Computed values

Calculations on C-site Al in 3C-carborundum (charge state +1, 2 unpaired electrons, free-carrier scattering neglected, defect concentration 1 × 10²⁰ cm⁻³) with HSE06 (partly with r2SCAN force constants) + T-matrix and Boltzmann transport (remark: the same calculation in r2SCAN missed its lab check on dopants that give free carriers; the defect's scattering is probably a little low; leaves out scattering by the defect's spin or reorientation; may not be converged in the phonon mesh; rough, as its electronic state depends on the k-points) yield a κ_lat at 300 K with boundary scattering (L = 20 nm) of 26.3 W/(m K), a κ_lat at 300 K with boundary scattering (L = 100 nm) of 51.4 W/(m K) and a κ_lat at 300 K with boundary scattering (L = 1000 nm) of 82.8 W/(m K).

Calculations on Be-site In in wurtzite beryllium monoxide (charge state +1, free-carrier scattering neglected, defect concentration 1 × 10²⁰ cm⁻³, directionally averaged) with PBEsol (partly with r2SCAN force constants) + T-matrix and Boltzmann transport (remark: the same calculation in r2SCAN missed its lab check on dopants that give free carriers; from a small supercell, whose images affect the defect strongly) yield a LTC at 300 K with the defect modelled solely by its mass difference ΔM of 185 W/(m K).

With HSE06 (partly with r2SCAN force constants) + T-matrix and Boltzmann transport, we obtain for Ga-site La in zinc-blende gallium monoarsenide (space group F-43m) (neutral charge state, relaxed off-site La, defect density 1e20 cm^-3) (remark: the same calculation in r2SCAN missed its lab check; from a small supercell, whose images affect the defect strongly; rough, as an atom is too loosely held to be harmonic) a LTC at 300 K with the defect modelled solely by its mass difference ΔM of 34.4 W/(m K) and a lattice thermal conductivity κL at 300 K including only the force-constant perturbation of the defect of 18.1 W/(m K).

Calculations on Zn-site Li in B4 zinc monoxide (q = -1, w/o free-carrier scattering, directional avg.) with PBEsol (partly with r2SCAN force constants) + T-matrix and Boltzmann transport (remark: the same calculation in r2SCAN missed its lab check on dopants that give free carriers; the defect's scattering is probably a little low) yield a phononic thermal conductivity at 300 K with 1 × 10¹⁷ defects per cubic centimeter of 46.4 W/(m K), a lattice thermal conductivity κL (300 K, 1e18 defects/cm³) of 46.3 W/(m K), a kL (300 K, defect conc. 1e19 cm⁻³) of 45.3 W/(m K), a lattice thermal conductivity (LTC) with 1 × 10^20 defects/cm^3 at T = 300 K of 38.2 W/(m K) and a κ_lat(300 K) at a defect concentration of 1×10²¹ cm⁻³ of 19.5 W/(m K).

Calculations on P on Zn's site in ZnInGaO4 (space group R3m) (ordered model, charge +3, no free-carrier scattering, 1e20 defects/cm³, averaged over directions) with HSE06 (partly with r2SCAN force constants) + T-matrix and Boltzmann transport (remark: the same calculation in r2SCAN missed its lab check on dopants that give free carriers; the defect's scattering is probably a little low; the real, disordered material conducts heat much less well) yield a lattice thermal conductivity κL at 300 K including only the force-constant perturbation of the defect of 16.7 W/(m K).

Calculations on a vacancy on the O sublattice of β-gallia (O site (CN = 3, incl. 2 Ga_oct), charge 0, direction-averaged) with HSE06 (partly with r2SCAN force constants) + T-matrix and Boltzmann transport (remark: the same calculation in r2SCAN missed its lab check; a lower structure may have been missed; this charge state may not be the stable one) yield a phononic thermal conductivity at 300 K with 1 × 10¹⁷ defects per cubic centimeter of 16.2 W/(m K), a lattice thermal conductivity κL (300 K, 1e18 defects/cm³) of 16.2 W/(m K), a kL (300 K, defect conc. 1e19 cm⁻³) of 15.7 W/(m K), a lattice thermal conductivity (LTC) with 1 × 10^20 defects/cm^3 at T = 300 K of 13.5 W/(m K) and a κ_lat(300 K) at a defect concentration of 1×10²¹ cm⁻³ of 7.97 W/(m K).

With r2SCAN + T-matrix and Boltzmann transport, we obtain for Al-site Nb in alpha-aluminium oxide (charge state +2, free-carrier scattering neglected, defect concentration 1 × 10²⁰ cm⁻³, directionally averaged) (remark: this method missed its lab check on dopants that give free carriers; the defect's scattering is probably a little low; may not be converged in the phonon mesh) a κ_lat at 300 K with boundary scattering (L = 20 nm) of 10.6 W/(m K), a κ_lat at 300 K with boundary scattering (L = 100 nm) of 16.1 W/(m K) and a κ_lat at 300 K with boundary scattering (L = 1000 nm) of 23.1 W/(m K).

With r2SCAN + T-matrix and Boltzmann transport, we obtain for As-site P in B3 aluminium arsenide (uncharged defects, concentration 1×10^20 cm^-3) (remark: this method missed its lab check) a LTC at 300 K with the defect modelled solely by its mass difference ΔM of 66.1 W/(m K) and a lattice thermal conductivity κL at 300 K including only the force-constant perturbation of the defect of 94.8 W/(m K).

With PBEsol (partly with r2SCAN force constants) + T-matrix and Boltzmann transport, we obtain for Ta on Ga's site in wurtzite GaN (space group P63mc) (charge +2, no free-carrier scattering, 1e20 defects/cm³) (remark: the same calculation in r2SCAN missed its lab check on dopants that give free carriers; the defect's scattering is probably a little low; from a small supercell, whose images affect the defect strongly) a lattice thermal conductivity perpendicular to the c axis at 300 K of 97.5 W/(m K) and a κL ∥ c at 300 K of 91.0 W/(m K).

With HSE06 (partly with r2SCAN force constants) + T-matrix and Boltzmann transport, we obtain for a substitutional Al atom in elemental silicon-I (defect charge -1, concentration 1e20 cm⁻³, carrier-phonon scattering not included) (remark: the same calculation in r2SCAN missed its lab check on dopants that give free carriers) a LTC at 300 K with the defect modelled solely by its mass difference ΔM of 174 W/(m K) and a lattice thermal conductivity κL at 300 K including only the force-constant perturbation of the defect of 142 W/(m K).

Calculations on a vacancy on the In sublattice of ZB indium monophosphide (q = -3, no scattering by free electrons or holes) with PBEsol (partly with r2SCAN force constants) + T-matrix and Boltzmann transport (remark: the same calculation in r2SCAN missed its lab check on dopants that give free carriers; the defect's scattering is probably a little low; the change in the bonds probably reaches beyond the atoms calculated; rough, as it's largely extrapolated to long waves; from a small supercell, whose images affect the defect strongly; a lower structure may have been missed; this charge state may not be the stable one) yield a κ_lat(300 K) at a defect concentration of 1×10²¹ cm⁻³ of 4.24 W/(m K).

With r2SCAN + T-matrix and Boltzmann transport, we obtain for B-site Si in cubic boron monoarsenide (defect charge +1, concentration 1e20 cm⁻³, carrier-phonon scattering not included) (remark: this method missed its lab check on dopants that give free carriers) a κ_lat at 300 K with boundary scattering (L = 20 nm) of 21.2 W/(m K), a κ_lat at 300 K with boundary scattering (L = 100 nm) of 69.4 W/(m K) and a κ_lat at 300 K with boundary scattering (L = 1000 nm) of 185 W/(m K).

Calculations on an interstitial Fe atom in diamond (carbon) (net charge: -1, unpaired electrons: 1, free-carrier scattering omitted) with HSE06 (partly with r2SCAN force constants) + T-matrix and Boltzmann transport (remark: the same calculation in r2SCAN missed its lab check on dopants that give free carriers; leaves out scattering by the defect's spin or reorientation; rough, as its spin state depends on the k-points) yield a phononic thermal conductivity at 300 K with 1 × 10¹⁷ defects per cubic centimeter of 2580 W/(m K), a lattice thermal conductivity κL (300 K, 1e18 defects/cm³) of 2270 W/(m K), a kL (300 K, defect conc. 1e19 cm⁻³) of 1190 W/(m K) and a lattice thermal conductivity (LTC) with 1 × 10^20 defects/cm^3 at T = 300 K of 304 W/(m K).

With r2SCAN + T-matrix and Boltzmann transport, we obtain for a substitutional Cd atom in diamond-cubic germanium (defect charge -2, concentration 1e20 cm⁻³, carrier-phonon scattering not included) (remark: this method missed its lab check on dopants that give free carriers) a κ_lat at 300 K with boundary scattering (L = 20 nm) of 6.55 W/(m K), a κ_lat at 300 K with boundary scattering (L = 100 nm) of 12.3 W/(m K) and a κ_lat at 300 K with boundary scattering (L = 1000 nm) of 20.3 W/(m K).

With PBEsol (partly with r2SCAN force constants) + T-matrix and Boltzmann transport, we obtain for Al-site Y in cubic aluminum monophosphide (zero net charge) (remark: the same calculation in r2SCAN missed its lab check; from a small supercell, whose images affect the defect strongly) a phononic thermal conductivity at 300 K with 1 × 10¹⁷ defects per cubic centimeter of 82.0 W/(m K), a lattice thermal conductivity κL (300 K, 1e18 defects/cm³) of 78.1 W/(m K), a kL (300 K, defect conc. 1e19 cm⁻³) of 63.2 W/(m K), a lattice thermal conductivity (LTC) with 1 × 10^20 defects/cm^3 at T = 300 K of 35.9 W/(m K) and a κ_lat(300 K) at a defect concentration of 1×10²¹ cm⁻³ of 13.3 W/(m K).

Calculations on Mg-site Sn in periclase (magnesium monoxide) (defect charge +2, concentration 1e20 cm⁻³, carrier-phonon scattering not included) with PBEsol (partly with r2SCAN force constants) + T-matrix and Boltzmann transport (remark: the same calculation in r2SCAN missed its lab check on dopants that give free carriers) yield a LTC at 300 K with the defect modelled solely by its mass difference ΔM of 43.9 W/(m K).